First-principles data

the reaction COOH* → CO2* + H* on Ru(10-11) by optB88-vdW//rev-vdW-DF2 (remark: the same calculation in rev-vdW-DF2 missed its lab check) → activation energy from the adsorbed reactant 0.83 eV
the reaction CH3* → CH2* + H* on Si-terminated NiSi2(111) by r2SCAN+rVV10//rev-vdW-DF2 (remark: the same calculation in rev-vdW-DF2 missed its lab check) → activation energy from the adsorbed reactant 2.01 eV
the reaction Mo((CH3)3CN)2(N(CH3)2)2(NH)* → Mo((CH3)3CN)2(N(CH3)2)(NH)* + N(CH3)2* on Mo/N-terminated β-Mo2N(001) by RPBE//rev-vdW-DF2 → activation energy from the adsorbed reactant 0.81 eV
reaction Me-amd* → CH3NC(CH3)NCH2* + H* on Ir(111), Me-amd: N,N'-dimethylacetamidinate by rev-vdW-DF2 (remark: this method missed its lab check) → activation energy from the adsorbed reactant 0.68 eV
AlHF2* → AlF2* + H* on the Al-terminated Al3Ta(110) surface by RPBE//rev-vdW-DF2 (remark: the top lies below the separated reactants or products) → activation energy from the adsorbed reactant 0.51 eV, transition-state level on the energy profile, with the gas-phase reactant as zero -1.03 eV
Ta(CH3)2NCl2* decomposition to Ta(CH3)NCl2* and CH3* over the N-terminated (10-11) facet of epsilon-TaN by r2SCAN+rVV10//rev-vdW-DF2 (remark: the same calculation in rev-vdW-DF2 missed its lab check) → activation energy from the adsorbed reactant 0.41 eV
SiCl2OCH3* dissociation to CH3O* + SiCl2* on NbSi2(10-12)-Si by RPBE//rev-vdW-DF2 → activation energy from the adsorbed reactant 0.39 eV
CH2NCH(a) → CH2NC(a) + H(a) on NiSi(111)-Ni/Si by RPBE//rev-vdW-DF2 → activation energy from the adsorbed reactant 1.16 eV
Hf(NH)Cl(a) → HfNCl(a) + H(a) on HfN(100)-Hf/N by rev-vdW-DF2 (remark: this method missed its lab check; the program warned about an electronic state; the barrier may be too low, as DFT didn't follow the whole path) → activation energy from the adsorbed reactant 1.14 eV
loss of one H atom from adsorbed (CH3)3CN to the W(110) surface, leaving CH3C(CH2)(CH3)N* and H* by r2SCAN+rVV10//rev-vdW-DF2 (remark: the same calculation in rev-vdW-DF2 missed its lab check) → activation energy from the adsorbed reactant 0.87 eV
surface reaction CH3NH* → CH2NH* + H* on the Si-terminated MnP-type RhSi(011) surface (axes b < a < c) by optB88-vdW//rev-vdW-DF2 (remark: the same calculation in rev-vdW-DF2 missed its lab check) → activation energy from the adsorbed reactant 0.91 eV
reaction cyclo[CCHCHCHCH]* → cyclo[CCCHCHCH]* + H* on Al-terminated γ-TiAl(110) by RPBE//rev-vdW-DF2 → activation energy from the adsorbed reactant 0.13 eV
cyclo[CH2CH2CH2CH2CH]* + * → cyclo[CH2CH2CH2CHCH]* + H* on CoAl(110) (Al/Co-terminated) by RPBE//rev-vdW-DF2 → activation energy from the adsorbed reactant 0.07 eV
the reaction SiClCH3* → SiCH3* + Cl* on Si-terminated CoSi2(111) by RPBE//rev-vdW-DF2 → activation energy from the adsorbed reactant 0.77 eV
the reaction star-C4* → CCC* + C* on Al/Rh-terminated RhAl(110), star-C4: three bare carbon atoms around a fourth by optB88-vdW//rev-vdW-DF2 (remark: the same calculation in rev-vdW-DF2 missed its lab check) → activation energy from the adsorbed reactant 0.88 eV
reaction C2H4* → 2 CH2* on Si/Ti-terminated C54-TiSi2(131) (axes a < b < c) by RPBE//rev-vdW-DF2 → activation energy from the adsorbed reactant 1.51 eV, transition-state level on the energy profile, with the gas-phase reactant as zero 0.86 eV
reaction SiHI* → SiH* + I* on Si-terminated ZrSi2(021) (axes c < a < b) by RPBE//rev-vdW-DF2 → activation energy from the adsorbed reactant 0.32 eV
Ti(NH)I4(a) → Ti(NH)I3(a) + I(a) on TiN(100)-N/Ti by r2SCAN+rVV10//rev-vdW-DF2 (remark: the same calculation in rev-vdW-DF2 missed its lab check; the barrier may be too low, as DFT didn't follow the whole path) → activation energy from the adsorbed reactant 0.26 eV
loss of one H atom from adsorbed CH3C(O)NCH to the Co(0001) surface, leaving CH3C(O)NC* and H* by optB88-vdW//rev-vdW-DF2 (remark: the same calculation in rev-vdW-DF2 missed its lab check) → activation energy from the adsorbed reactant 0.43 eV
the reaction Al(C2H5)2I* → Al(C2H5)I* + C2H5* on Al-terminated θ-CuAl2(001) by r2SCAN+rVV10//rev-vdW-DF2 (remark: the same calculation in rev-vdW-DF2 missed its lab check) → activation energy from the adsorbed reactant 0.25 eV, transition-state level on the energy profile, with the gas-phase reactant as zero -1.40 eV
elementary step cyclo[C(CH2CH3)(SiI3)CHCHCHCH]* → C5H4Et* + SiI3* on CsCl-type RuSi(110) (Ru/Si termination) by rev-vdW-DF2 (remark: this method missed its lab check; a lower path, on which other bonds change too, may exist; only an estimate, as no saddle converged) → activation energy from the adsorbed reactant 0.58 eV, transition-state level on the energy profile, with the gas-phase reactant as zero -0.84 eV
CH2CN* → CHCN* + H* on the Al-terminated RuAl(100) surface by RPBE//rev-vdW-DF2 → activation energy from the adsorbed reactant 1.30 eV
decomposition CH3F* → CH3* + F* over Ni-terminated δ-Ni2Si(100), indexed with b < a < c by optB88-vdW//rev-vdW-DF2 (remark: the same calculation in rev-vdW-DF2 missed its lab check) → activation energy from the adsorbed reactant 1.15 eV, transition-state level on the energy profile, with the gas-phase reactant as zero 0.73 eV
CH3Cl* → CH3* + Cl* on the Al-terminated Al3Ti(110) surface by optB88-vdW//rev-vdW-DF2 (remark: the same calculation in rev-vdW-DF2 missed its lab check) → activation energy from the adsorbed reactant 0.68 eV, transition-state level on the energy profile, with the gas-phase reactant as zero 0.33 eV